First-principles data

crystal; symmetry; case; functional; remark; result
α-cristobalite SiO2(101) with 4.9 single silanols per nm²; -; "reaction O-Ta(NMe2)4* + N2H4 → O-Ta(NMe2)3(NHNH2)* + HNMe2 (co-reactant's ligand exchange; following O-H* + Ta(NMe2)5 → O-Ta(NMe2)4* + HNMe2; the grafted Ta is bonded to one O of the surface), 1.63 nm² cell"; r2SCAN+rVV10; -; "pre-reaction HOMO level of the slab relative to E_vac -5.08 eV; pre-reaction slab LUMO (vs. vacuum) -1.26 eV; slab HOMO energy vs. vacuum after reaction (any gas-phase product removed) -5.21 eV; position of the reacted slab's lowest empty electronic state relative to E_vac after release of any product gas -1.34 eV"
4H-SiC; P63mc; B on Si's site next to C on Si's site, 4H polytype, charge 0, spin 1/2, on the quasi-cubic site of Si and the quasi-cubic site of Si, about C1 symmetry, nucleus: Si with 4 C at 1.88 to 1.92 Å, 4.31 Å from the atom with the most spin; DD-PBE0 on HSE06 geometries; -; Voronoi spin population of the atom 0.013 electrons
reaction CoCl2(g) + SiH2Cl2(g) → Co(SiHCl2)Cl(g) + HCl(g); -; -; transition-state theory with Eckart tunneling on CCSD(T)//ωB97X-D3(BJ); "not checked against measurements; its basis overbinds saddles with such heavy atoms, so the barrier is probably too low"; "log₁₀ of the rate coefficient in cm³ molecule⁻¹ s⁻¹ at 100 °C in the high-pressure limit -31.6; log₁₀ of the rate coefficient in cm³ molecule⁻¹ s⁻¹ at 200 °C in the high-pressure limit -27.6; log₁₀ of the rate coefficient in cm³ molecule⁻¹ s⁻¹ at 300 °C in the high-pressure limit -25.0; log₁₀ of the rate coefficient in cm³ molecule⁻¹ s⁻¹ at 400 °C in the high-pressure limit -23.1"
underdense amorphous InGaZnO4 of density 5.53 g/cm³; -; "O atom (bonded to 2 In and 1 Zn; 2.38 Å from the defect) at an O vacancy holding one H (charge -1; as H on metal; the missing O was bonded to 3 In and 1 Zn; nearest metals Zn at 2.1 Å, In at 2.3 Å, In at 2.5 Å, In at 2.5 Å and In at 2.8 Å)"; r²SCAN; "not checked against measurements; a learned potential made the glass; it may ionize in a larger cell; metals trap two of the electrons, and in HSE06 such forms are almost never as stable as charge +1; without the cell's charged background, about 0.2 eV higher per unit of positive charge; with the core hole its sign may differ"; "O 1s binding energy shift without final-state effects, relative to the O average in the defect-free film -0.48 eV; O 1s binding energy shift in the initial-state approximation, relative to the same atom without the defect -0.27 eV"
monoclinic hafnium oxide; -; nearest-neighbor H_i–Ca_Hf pair, charge 0, spin 1/2, about C1 symmetry, nucleus: H with 1 O at 0.99 Å, 1 Ca at 2.18 Å and 1 Hf at 2.43 Å, part of the defect, 2.99 Å from the atom with the most spin; r2SCAN on HSE06 geometries; this charge is never the stable one; "¹H isotropic hyperfine coupling constant -0.60 MHz; ¹H anisotropic hyperfine constant b (A∥ = a + 2b) 1.92 MHz; Voronoi spin population of the atom 0.000 electrons"
bilayer of BiTeCl (Te-Bi-Cl from the bottom) on BiTeCl (Cl-Bi-Te from the bottom) sliding from AcB CbA to AcB AcB stacking; -; stacking listed bottom to top, anions in uppercase; optB86b-vdW; not checked against measurements; a (constrained to the monolayer lattice constant a_ML) 4.236 angstrom
α-alumina; -; nearest-neighbor La_Al–C_O pair, charge +1, spin 1/2, about C1 symmetry, nucleus: La with 9 O at 2.16 to 2.99 Å and 1 C at 2.38 Å, part of the defect, 2.38 Å from the atom with the most spin; HSE; "this charge is never the stable one; the isotropic part lacks core polarization"; "eigenvalue of the ¹³⁹La hyperfine interaction tensor with the smallest absolute value 3.67 MHz; ¹³⁹La A-tensor principal component (intermediate in magnitude) -39.2 MHz; ¹³⁹La A-tensor principal component (largest in magnitude) -47.6 MHz"
diamond cubic silicon; Fd-3m, no. 227; nearest-neighbor Ni_i–Se_Si pair, net spin moment: 1 μB for charge +1, 0 μB for charge 0; r²SCAN; such energies were too low in their lab check; "vertical emission energy for radiative electron capture at charge state +1 0.27 eV; vertical photoionisation energy for electron release from charge state 0 0.34 eV; vertical PL energy, valence band hole captured by the defect at q = 0 0.44 eV; vertical photoionisation energy for hole release from charge state +1 0.50 eV"
GaN(0001) with θ(OH) = 0.75 and θ(H2O) = 0.25 per top-layer Ga atom; -; reaction O-H* + InMe3 → O-InMe2* + CH4 (first ligand exchange), A = 1.05 nm² per surface cell; transition-state theory on ωB97M-V//r2SCAN+rVV10; "r2SCAN+rVV10 missed its lab check on barriers; other bonds change too; the polar slab has an unscreened field"; "log10 r (r in s⁻¹ per free site), from the gas phase at 1 Torr and 300 °C 3.9; log10 r (r in s⁻¹ per free site), from the gas phase at 1 Torr and 400 °C 3.2; log10 of the rate constant in s⁻¹ from the adsorbed state at 100 °C 8.0; log10 of the rate constant in s⁻¹ from the adsorbed state at 200 °C 9.0; log10 of the rate constant in s⁻¹ from the adsorbed state at 300 °C 9.7; log10 of the rate constant in s⁻¹ from the adsorbed state at 400 °C 10.2"
exchange reaction C3H4O4 + [MoO2(C3H2O4)(OH)(H2O)]⁻ ⇌ H2O + [MoO2(C3H2O4)(C3H3O4)(H2O)]⁻ in aq. solution; -; ligand, in any protonation state: malonate; PBE0-D3(BJ)/SMD//B3LYP-D4 with 12 explicit outer waters; not checked against measurements, and ωB97M-V/SMD's mean absolute error on binding constants is 2.5 log units; logarithm of the equilibrium constant (log_10 K) at 25 °C -2.2
pristine AlN(10-10); -; "surface Al atom (bonded to 3 N, and to I of the adsorbate; level with the adsorbate-free surface's top heavy atom) beside reacted SiH2I2 (split into H2ISi (on Al and N) and I (on Al)), θ = 1.08 nm⁻²"; PBEsol ΔSCF on r2SCAN+rVV10 geometries; "its lab check passed, but had no case like this; its calibration, in a metal, may not carry over; other products may be lower"; Al 2p3/2 BE (vs. E_vac of the adsorbate-free surface, one-point calibration to experiment) 78.60 eV
the reaction IrCp(CO)2* → Ir(CO)2* + (Cp)* on Ir(111); -; -; harmonic transition-state theory on rev-vdW-DF2; "this method missed its lab check on barriers; an adsorbate's ring lies on the surface, and has nearly left its metal"; "log10 of the rate constant of the forward reaction in s⁻¹ at 200 °C 9.0; log10 of the rate constant of the forward reaction in s⁻¹ at 300 °C 9.7; log10 of the rate constant of the forward reaction in s⁻¹ at 400 °C 10.2"
threefold-coordinated Si atom with one dangling bond and three Si neighbours, near the interface between HfO2 and Si(001); -; 0.6 Å into the Si from interface 1, the upper (001) face of Si against HfO2, total charge 0, reaction: Si• + NH3 → Si-NH2 + H; r2SCAN+rVV10; "one path at one site in one model; the bonds that change differ from those named; the released atom ends up bonded, not free; the products have a lower arrangement; not checked against measurements"; activation energy for the reverse reaction, E_a,r 0.81 eV
fluorinated monoclinic ZrO2(-111), with 18.0 F per nm²; -; "ligand transfer F* + AlCl(CH3)2 → CH3* + AlFCl(CH3), which hands CH3 to a top Zr atom (originally bonded to 5 F and 3 O; already with 2 CH3 in place of as many F), 1.33 nm² cell"; rev-vdW-DF2//r2SCAN+rVV10; "r2SCAN+rVV10 missed its lab check on barriers; a higher saddle may lie on the way; a surface atom is also pulled from its site; the barrier may be largely the molecule's release from another site; the starting surface has a lower form; the surface is metastable, as it has a lower form"; "activation barrier relative to the adsorbed state 1.35 eV; transition-state energy vs. reactants at infinite separation 0.22 eV; energy barrier of the back reaction from the adsorbed products 1.11 eV; effective activation energy E_a,eff (largest uphill climb from any state to a later one, desorption included) 2.11 eV"
Si(001)-2×1 with H termination; -; "reaction Ga(CH3)3(g) + H* → Ga(CH3)2* + CH4(g) (exchange with a surface group; the two bonds swap partners) at a surface Ge atom next to Ge, in-plane supercell area of 2.36 nm²"; transition-state theory on r2SCAN+rVV10; not checked against measurements; "log10 of the rate constant (s⁻¹) for reaction from the adsorbed state at 800 °C 7.9; log10 of the rate constant (s⁻¹) for reaction from the adsorbed state at 1000 °C 8.5"
cleavage of the Si–N bond in the silicon nitride model cluster Si(NH2)F2-NHSiH3 by aqueous OH⁻ in the presence of N(CH3)4⁺; -; associative reaction path, 1 M etchant as a preformed complex, 3 added explicit waters; LC-ωPBE-D3(BJ)/SMD//B3LYP-D4; this method missed its lab check; "Gibbs free energy of association of the separated reactants into the reactant complex at 25 °C 30.7 kJ mol⁻¹; Gibbs free energy of the first intermediate (adduct) relative to the separated reactants at 25 °C -45.9 kJ mol⁻¹; relative free energy of the second transition structure (H transfer) at 25 °C, with the sum of the isolated reactants set to zero 8.5 kJ mol⁻¹; second-intermediate free energy referenced to the free reactants (adduct, 25 °C) 5.5 kJ mol⁻¹; Gibbs free energy of the product complex relative to the separated reactants at 25 °C -65.2 kJ mol⁻¹"
aqueous-phase oxidation of Ge(OH)3-SiH3 at its Ge-Si bond by a peracetic acid/HF mixture (SiGe cluster model); -; 3 additional explicit water molecules, 1 M preassociated etchant, stepwise oxidation; ωB97M-V/SMD//B3LYP-D4; "this method missed its lab check; the change with temperature is unreliable; ωB97M-V's barriers for Ge and SiGe are far above those from measured etch rates"; "ΔG‡ at 80 °C (maximum rise in G from the reactants or any prior on- or off-path minimum) 76.0 kJ mol⁻¹; log10(k_Eyring/s⁻¹) per bond at 80 °C with 1 mol/L pre-associated etchant 1.6"
Ru(cyclo-CH2CHCHCHCHCH)(CO)3* → Ru(CO)3* + cyclo-CH2CHCHCHCHCH* on Ru(10-15); -; -; harmonic transition-state theory on RPBE//rev-vdW-DF2; an adsorbate's ring lies on the surface, and has nearly left its metal; "log10 of the rate constant of the forward reaction in s⁻¹ at 200 °C 10.8; log10 of the rate constant of the forward reaction in s⁻¹ at 300 °C 11.2; log10 of the rate constant of the forward reaction in s⁻¹ at 400 °C 11.5"
amorphous ternary oxide containing indium and gallium in a mole ratio of 1 to 2; -; "Ga atom (bonded to 5 O; 3.77 Å from the defect) at an O vacancy holding one H (charge -1; as H on metal; the missing O was bonded to 3 In and 1 Ga; nearest metals Ga at 1.8 Å, In at 2.2 Å, In at 2.4 Å, In at 2.7 Å and Ga at 2.8 Å)"; HSE06 on r2SCAN geometries; "such values missed their lab check; a learned potential made the glass; metals trap two of the electrons, and in HSE06 such forms are almost never as stable as charge +1; includes a lasting rearrangement of the glass"; ⁷¹Ga NMR quadrupolar coupling parameter C_Q -10.1 MHz
solid Cr(C10H10)(CO)3 (C10H10 has SMILES CC1=Cc2ccccc2C1); -; crystal type: molecular, space group: P212121, formula units per primitive cell: 4; r2SCAN-D4//rev-vdW-DF2; the same calculation in rev-vdW-DF2 missed its lab check on differences between like compounds; "energy of sublimation in the static-lattice approximation 115.2 kJ mol⁻¹; enthalpy change on sublimation at 298 K 109.7 kJ mol⁻¹; dispersion component (D4) of the static energy of sublimation 62.4 kJ mol⁻¹"